DFT results

At the r²SCAN+D3(BJ) level, In2S2BrI (Pmm2) (remark: without LO-TO splitting) shows a highest zone-center phonon frequency of 331 cm⁻¹.